Calculations on Ti2NbSn [Fm-3m, no. 225] with PBEsol yield a modulus of rigidity of 43 GPa and a Young's modulus E of 118 GPa. Calculations on Bi4Sb3Te [Pm, no. 6] with r2SCAN+rVV10 yield a modulus of rigidity of 15 GPa and a Young's modulus E of 39 GPa. Calculations on K2CuNbSe4 [Fddd, no. 70] with r2SCAN yield a modulus of rigidity of 9 GPa and a Young's modulus E of 24 GPa. With r2SCAN, we obtain for CALGO [Aem2, no. 39] a modulus of rigidity of 103 GPa and a Young's modulus E of 255 GPa. With r2SCAN+rVV10, we obtain for Cs2Ag2HfS4 [C222, no. 21] a modulus of rigidity of 16 GPa and a Young's modulus E of 40 GPa. With r2SCAN, we obtain for MoBe [Cmcm] a modulus of rigidity of 167 GPa and a Young's modulus E of 401 GPa. Calculations on ε-Au3In with r2SCAN yield a modulus of rigidity of 19 GPa and a Young's modulus E of 53 GPa. Calculations on W [Im-3m] with r2SCAN yield a modulus of rigidity of 162 GPa and a Young's modulus E of 416 GPa. As measured, it has a shear modulus of 160.6 GPa (293 K) and a Young's modulus of 410 GPa (bcc). With PBEsol, we obtain for Co21Ge2B6 [Fm-3m, no. 225] a modulus of rigidity of 103 GPa and a Young's modulus E of 272 GPa. Calculations on rock-salt LiCl [Fm-3m] with r2SCAN yield a modulus of rigidity of 24 GPa and a Young's modulus E of 58 GPa. Experimentally, it has a shear modulus of 19.3 GPa and a Young's modulus of 47.97 GPa (NaCl structure, polycrystal, 298 K, Voigt-Reuss-Hill average of single-crystal constants, from single-crystal elastic constants). With r2SCAN, we obtain for Ba2YInSe5 [Cmc21, no. 36] a modulus of rigidity of 21 GPa and a Young's modulus E of 54 GPa. Calculations on Hf3InN [Cmcm, no. 63] with r2SCAN yield a modulus of rigidity of 85 GPa and a Young's modulus E of 213 GPa. With r2SCAN, we obtain for ordered Mg2.5Zn0.5N2 [Pmmn, no. 59] a modulus of rigidity of 67 GPa and a Young's modulus E of 171 GPa. With r2SCAN, we obtain for Ti2V3C4 [C2/m, no. 12] a modulus of rigidity of 164 GPa and a Young's modulus E of 397 GPa. Calculations on Ca2Ru3CuGe4 [P-4m2, no. 115] with r2SCAN yield a modulus of rigidity of 47 GPa and a Young's modulus E of 123 GPa. Calculations on Y2HgO4 [P-3m1] with r2SCAN yield a modulus of rigidity of 19 GPa and a Young's modulus E of 55 GPa. With r2SCAN+U, we obtain for Li2Co(CO3)2 [Fdd2, no. 43] a modulus of rigidity of 23 GPa and a Young's modulus E of 60 GPa. With r2SCAN+rVV10, we obtain for rhodium metal a modulus of rigidity of 170 GPa and a Young's modulus E of 428 GPa. Experimentally, it has a shear modulus of 153 GPa and a Young's modulus of 386 GPa (fcc). Calculations on inverse perovskite Sr3GeO [Pnma, no. 62] with r2SCAN yield a modulus of rigidity of 36 GPa and a Young's modulus E of 86 GPa. With r2SCAN, we obtain for Ti8C3N4 [I4/mmm] a modulus of rigidity of 183 GPa and a Young's modulus E of 443 GPa. With r2SCAN, we obtain for MgCuAs [F-43m] a modulus of rigidity of 43 GPa and a Young's modulus E of 111 GPa. Calculations on Zr4N [Cmce, no. 64] with r2SCAN yield a modulus of rigidity of 64 GPa and a Young's modulus E of 162 GPa. With r2SCAN, we obtain for stannite copper cadmium germanium sulfide a modulus of rigidity of 30 GPa and a Young's modulus E of 79 GPa. Calculations on MnTaO4 [P2/c, no. 13] with r2SCAN yield a modulus of rigidity of 84 GPa and a Young's modulus E of 221 GPa.